First-principles data

formula; space group; case; theory; remark; result
GaHCl2⁻(g) → GaHCl⁻(g) + Cl(g); -; -; ωB97M-V//ωB97X-D3(BJ); not checked against measurements; fragmentation energy at 0 K 3.61 eV
atomic H adsorbed on hydroxylated monoclinic HfO2(-111), with 2.3 terminal OH and 2.3 bridging OH per nm²; -; coverage of 0.76 × 10¹⁴ cm⁻²; r2SCAN+rVV10; a bond of the surface opens; "net Bader charge of the adsorbate 0.59 e; adsorption-induced vacuum level shift -0.12 eV; adsorbate spin magnetic moment from Hirshfeld partitioning (absolute value) 0.03 μB"
hydrogen interstitial near the heterointerface of an amorphous HfO2 film on amorphous SiO2; -; z = 4.0 Å into a-SiO2 (z = 0 at interface 2), nearest bonded atoms 1 O at q = +1 and 1 Si at q = -1, εF = ε_VBM of a-HfO2, μ set by molecular H2; HSE; "one site in one model; includes a wider rearrangement of the stack; its depth differs with its charge; not checked against measurements"; formation energy, charge state -1 5.31 eV
Si0.5Ge0.5(100)-(2×1) surface with one H on each dimer atom, after F has replaced 1.6 H per nm²; -; 1.23 nm² surface cell; RPBE//r2SCAN+rVV10; "one random arrangement of the alloy; r2SCAN+rVV10 missed its lab check on level shifts"; shift of the vacuum level from the unmodified surface, relative to the potential deep in the slab 0.32 eV
Σ19 (116)[1-10] symmetric tilt grain boundary in fcc Ir; -; -; r2SCAN + Landauer transport; "this method missed its lab check; may include another fault beside the boundary; may depend on the cell's size"; "specific resistance 0.647 fΩ m²; R̄ 57.0 %; conductance per area from the Landauer formula 0.8809 ×10¹⁵ S/m²"
Ge-I; -; substitutional Ga; r²SCAN; -; Bader charge of the Ga atom in charge state -1 0.35 e
ZrCl4 adsorbed on bare Ti(0001); -; coverage 0.84 per nm², reacted: split into ZrCl2 (on Ti) and 2 × Cl (on Ti), 2 Zr-Cl bonds opened; vdW-DF2; "the same calculation in r2SCAN+rVV10 missed its lab check; other products may be lower"; reactive adsorption energy relative to the gas-phase molecule (negative = exothermic) -4.19 eV
one Mn atom on free-standing pristine graphene; -; where it lands; r2SCAN+rVV10; -; "net Bader charge of Mn 0.65 e; shortest Mn-C distance 2.49 Å"
neutral aqueous hydrolysis of Ge(OH)3-F at the Ge–F bond; -; associative reaction in pure water with 3 more waters included explicitly; ωB97M-V/C-PCM//B3LYP-D4; this method missed its lab check; "free energy of the pre-reaction complex with respect to the isolated reactants at 25 °C 9.3 kJ/mol; Gibbs free energy change at 25 °C from the separated reactants to transition state 1 (Ge-O bond-forming step) 14.2 kJ/mol; free energy of intermediate 1 (adduct) at 25 °C with respect to the separated reactants -2.2 kJ/mol; relative free energy at 25 °C of the adduct formed as the second intermediate, with the sum of the isolated reactants set to zero 16.3 kJ/mol; TS3 free energy vs. free reactants (Ge-F bond rupture, 25 °C) 39.6 kJ/mol; ΔG(separated reactants → product complex) at 25 °C 22.9 kJ/mol"
bcc Mo(110) metal-to-metal contact with an interfacial layer of melt-quenched Ta3SiN2, ca. 10 Å thick; -; average of 3 small cells, bottom to top, close-packed directions parallel; r2SCAN + Landauer transport; "this method missed its lab check on sharp joins of pure metals; a learned potential made the glass"; specific resistance 3.49 fΩ m²
a-InZnO (In:Zn = 1:1); -; "O atom (bonded to 3 In and 1 Zn; 2.28 Å from the defect) at interstitial H (charge +1; as a hydroxyl; nearest metals Zn at 2.5 Å, In at 2.6 Å, In at 2.6 Å, Zn at 2.6 Å and Zn at 2.9 Å)"; r²SCAN; "such values missed their lab check; a learned potential made the glass; includes a lasting rearrangement of the glass"; "¹⁷O quadrupolar coupling constant C_Q -1.93 MHz; electric field gradient asymmetry parameter 0.88"
surface reaction RhCl(CO)_ads → RhCl_ads + CO_ads over Rh(211); -; -; harmonic transition-state theory on optB88-vdW//rev-vdW-DF2; the same calculation in rev-vdW-DF2 missed its lab check on barriers; "log10 kf(200 °C) in s⁻¹ 10.7; log10 kf(300 °C) in s⁻¹ 11.1; log10 kf(400 °C) in s⁻¹ 11.4; base-10 logarithm of the per-site reverse rate constant in s⁻¹ at 300 °C and unit coverages 9.5"
gaseous Si(OH)(OtBu)3; -; name: tris(tert-butoxy)(hydroxy)silane; ωB97X-D3(BJ); -; "Hirshfeld charge of the silicon atom 0.54 e; Hirshfeld charge of the hydroxo ligand -0.14 e; Hirshfeld charge on each tert-butoxo ligand -0.13 e"
the gas-phase reaction WCp(CO)2(NO) → WCp(CO)(NO) + CO; -; -; PBE0-D3(BJ); "this method missed its lab check; a ground state's spin is unsure"; "DH_298 (bond dissociation enthalpy) 272.0 kJ/mol; ΔS_rxn at 298 K and 1 bar 158 J/(mol K)"
H-terminated 4H-SiC(0001); -; reaction SiH3(g) + H* → SiH4(g) (abstraction by a radical) at a surface Si atom, 0.98 nm² surface cell; rev-vdW-DF2//r2SCAN+rVV10; not checked against measurements; "adsorption energy of the reactant before it reacts (negative values mean binding) -0.16 eV; net reaction energy including product desorption, from separated reactants to separated products -0.11 eV; reaction energy from separated reactants to adsorbed products, before desorption -0.25 eV; desorption energy E_des (gaseous product) 0.13 eV"
dissociative electron attachment to gas-phase TiClBr yielding TiCl⁻ + Br; -; -; PBE0-D3(BJ)//ωB97X-D3(BJ); not checked against measurements; thermochemical threshold Eth(0 K) 3.33 eV
SiF2CH3* → CH3* + SiF2* on Si-terminated tetragonal MoSi2(112); -; -; harmonic transition-state theory on r2SCAN+rVV10//rev-vdW-DF2; "the same calculation in rev-vdW-DF2 missed its lab check on barriers; only an estimate, as no saddle converged"; "log10 kf(200 °C) in s⁻¹ 3.9; log10 kf(300 °C) in s⁻¹ 5.3; log10 kf(400 °C) in s⁻¹ 6.3; base-10 logarithm of the per-site reverse rate constant in s⁻¹ at 300 °C and unit coverages 4.3"
a single Co adatom on Mo(110); -; -; r2SCAN+rVV10; functionals disagree on its spin; "nearest-neighbor Mo distance at the lowest-energy site 2.39 Å; adatom height at the lowest-energy site, relative to the outermost atom of the clean surface 1.77 Å; Bader charge q in the most favorable site -0.27 e; Hirshfeld spin moment (absolute value) of the adsorbed atom at its global-minimum adsorption site 1.98 μB"
AlMe3 adsorbed on α-cristobalite SiO2(101) with 4.9 OCH3 per nm²; -; intact molecule, surface coverage 0.61 nm^-2; rev-vdW-DF2//r2SCAN+rVV10; "not checked against measurements; counts from the monomer, though the vapour can be largely dimers; at best metastable, as a reacted form is lower in r2SCAN+rVV10"; adsorption energy E_ads (negative = exothermic) -0.83 eV
1:1 complex formation in water (GeF(OH)3(H2O) + HF ⇄ GeF2(OH)2(H2O)2); -; -; ωB97M-V/SMD//B3LYP-D4 with 12 explicit outer waters; not checked against measurements, and ωB97M-V/SMD's mean absolute error on binding constants is 1.8 log units; "logarithm of the equilibrium constant (log_10 K) at 25 °C 1.2; standard Gibbs energy of reaction (ΔrG°) at 25 °C -7.1 kJ/mol"
neutral complex [Au(NO3)(H2O)] in water; -; "linear, singlet, ligand bound by 1 O; ligand, in any protonation state: nitrate"; ωB97M-V/SMD//B3LYP-D4 with no outer waters; -; "energy of the highest occupied molecular orbital -9.849 eV; energy of the lowest unoccupied molecular orbital (which may be diffuse) 0.547 eV; Gibbs energy of solvation in a continuum solvent -94.8 kJ/mol; molecular dipole moment 13.67 D"
amorphous Si3N4, surface groups: 4.3 NH2/nm² + 4.3 NH/nm²; -; reaction N-H* + BCl3 → N-BCl2* + HCl, in-plane cell area 1.16 nm², pressure of the gas 10 Pa; transition-state theory on r2SCAN+rVV10; "not checked against measurements; its edge-sharing tetrahedra may be unusually reactive; one patch of a glass that a learned potential made; the adsorbed by-product has given its proton to another atom; the slab has a lower form"; "Arrhenius-form activation energy for release of the gaseous product from the surface at 250 °C 0.77 eV; log10(A_des / s⁻¹) for the gaseous product at 250 °C 16.2; log10 of the desorption rate constant of the gaseous product in s⁻¹ at 250 °C 8.9"
dissociation of cyclo[CH(SiH3)CHCHCHCH]* into cyclo[CH(SiH2)CHCHCHCH]* and H* on the Si-terminated IrSi(011) surface (axes b < a < c); -; -; harmonic transition-state theory on RPBE//rev-vdW-DF2; "it probably has a faster way to split; DFT didn't follow the whole path"; "log10 kf(200 °C) in s⁻¹ 3.1; log10 kf(300 °C) in s⁻¹ 4.7; log10 kf(400 °C) in s⁻¹ 5.8; base-10 logarithm of the per-site reverse rate constant in s⁻¹ at 300 °C and unit coverages -3.6; log₁₀ of the surface reaction probability per collision from the gas phase at 300 °C -10.7"
Ga vacancy near the interface of Al2O3 on GaN(0001); -; interface 1: Ga-polar GaN(0001) against Al2O3, site 3.4 Å into GaN with 4 N neighbours; HISS; "one site in one model; the defect moves or rebonds away from this site; includes a wider rearrangement of the stack; not converged with the cell's size; the same calculation in HSE06 missed its lab check"; "Hubbard U of the defect level, U_eff, with q = +3 as the middle charge state 0.73 eV; Hubbard U of the defect level, U_eff, with q = +2 as the middle charge state 1.99 eV; Hubbard U of the defect level, U_eff, with q = +1 as the middle charge state -2.21 eV"
clean Ru(0001); -; "reaction Ru(PhEt)(Et-chd) → Ru(PhEt)* + Et-chd* (Ru(PhEt)(Et-chd) = (1-ethyl-1,4-cyclohexadiene)(ethylbenzene)ruthenium) at a full inhibitor layer of butylphosphonic acid (bound by BuPO3H2 → PC4H10O3* + ½ H2; 5.7 per nm²), less one molecule per cell,, 1.57 nm² supercell"; optB88-vdW//r2SCAN+rVV10; "not checked against measurements; from a constrained structure, not a true saddle; its electronic state is in doubt; the inhibitors move aside, over an unknown barrier; the reference layer relaxed to a lower form"; "apparent barrier (transition state vs. separated reactants) 7.10 eV; activation barrier from the adsorbed state 8.11 eV; transition-state destabilization by the inhibitor (positive if raised), inhibited minus uninhibited surface at their respective best sites 8.92 eV"
the aqueous cleavage of the Si-Si bond of SiH2F-SiH3 (a cluster model of silicon) by HF2⁻; -; 3 further explicit waters, etchant at 1 mol/L, associative path; ωB97M-V/C-PCM//B3LYP-D4; "this method missed its lab check; in ωB97M-V/SMD it lies below a neighboring minimum, so is no barrier from that side"; "Gibbs free energy of TS3 (Si–F bond formation with H transfer) relative to the separated reactants at 25 °C 58.6 kJ/mol; relative Gibbs energy of TS4 (2 H transfers, 25 °C, separated reactants taken as zero) 41.2 kJ/mol"
the gas-phase dissociative electron attachment e⁻ + BF2Cl → BFCl⁻ + F; -; -; B2GP-PLYP-D3(BJ)//ωB97X-D3(BJ); not checked against measurements; thermochemical threshold Eth(0 K) 5.91 eV
clean W(110); -; full inhibitor layer of 1,2,4-triazole (bound by triazole → C2H3N3*), 1.48 nm² slab cell, inhibitor loading 2.7 molecules/nm²; optB88-vdW//r2SCAN+rVV10; "r2SCAN+rVV10 missed its lab check on layers' densities and losses; sensitive to the site"; "average ΔE of reaction per molecule -4.43 eV; ΔE for re-adding the most weakly bound molecule to the layer -4.12 eV"
InGaZnO4; P2/m; Al on Ga's site next to interstitial O, Ga and Zn ordered in rows, charge +1, spin 1/2, about Cs symmetry; DD-PBE0 on HSE06 geometries; -; "total spin-up minus spin-down population of the Al atoms 0.00 electrons; total spin-up minus spin-down population of the Ga atoms 0.00 electrons; total spin-up minus spin-down population of the In atoms 0.01 electrons; total spin-up minus spin-down population of the O atoms 0.99 electrons; total spin-up minus spin-down population of the Zn atoms 0.00 electrons"
elementary step CH3C(CH)CH3* → CH3C(C)CH3* + H* on β-Mo2N(001) (Mo/N termination); -; -; r2SCAN+rVV10//rev-vdW-DF2; the same calculation in rev-vdW-DF2 missed its lab check; barrier height from the adsorbed reactant to the transition state 0.22 eV
surface formed by adsorbing HCl on bare AlN(10-10) at an areal density of 9.7 nm⁻²; -; 0.93 nm² surface cell; r2SCAN+rVV10; a rebuilt layer, which a real surface needn't reach; "mean net atomic charge (Bader) of added Cl with 1 Al neighbors -0.82 e; d(Cl-Al), mean for added Cl bonded to 1 Al 2.144 Å"
gas-phase EI fragmentation pathway SnOF + e⁻ → SnO + F⁺ + 2e⁻; -; -; CCSD(T)//ωB97X-D3(BJ); not checked against measurements; thermochemical threshold Eth(0 K) 20.14 eV